Computed values

With hybrid DFT (HSE06), we obtain for Pt6W3CrV2 [C2/m] (remark: not the ground state) a computed band gap of 0.00 eV.
Calculations on IrCdRbBr4Cl2 [C2] (+2.4% biaxial strain parallel to (100)) with TASK yield a computed band gap of 2.53 eV.
With rev-vdW-DF2, we obtain for ordered Ba0.5Sr0.5 [Pmmn] (remark: doubtful: it includes the strain energy of another functional's geometry) a formation energy of 0.01 eV per atom.
With hybrid DFT (HSE06), we obtain for InScYN3 [P3m1] (-1.5% biaxial strain parallel to (10-10)) a computed smallest direct gap of 3.089 eV.
With PET-MAD-S 1.6 (machine-learned potential), we obtain for BiInRb2Br6 [R3] a bulk modulus of 14 GPa.
With DFT (r2SCAN), we obtain for BiAlZn2O6 [R3] (-3% biaxial strain parallel to (11-20)) a lattice constant c of 13.53 Å, a density of 7.364 g/cm³, a mean distance to the nearest neighbour of 1.934 Å, a shortest distance from Zn to its first shell of neighbours of 1.966 Å and a strain normal to the (11-20) plane of 2.410 %.
Calculations on LiInTe2 (lithium indium telluride) [R-3m] with DFT (r2SCAN) yield a volume of 27.5 Å³ per atom.
With DFT-LDA, we obtain for PbAgBr3 [Pm] a computed smallest direct gap of 1.892 eV.
Calculations on SnCa2Te3 [P-3m1] with DFT (PBEsol) yield a computed band gap of 1.14 eV.
With hybrid DFT (HSE06), we obtain for GaZn2Au6Hf3 [Immm] (at the lattice parameters of Hf3Rh6Zn2Ga) a density of states within about 0.4 eV of the Fermi level of 0.220 states/eV per atom.
Calculations on RuNb2N [P-6m2] with MS-PBEl yield a volume of 13.5 Å³ per atom.
With DFT (PBEsol), we obtain for Rh (rhodium) [R-3m] a resistivity times mean free path, ρλ (in the basal plane) of 4.023 10⁻¹⁶ Ω m² and a resistivity times mean free path, ρλ (along c) of 4.248 10⁻¹⁶ Ω m².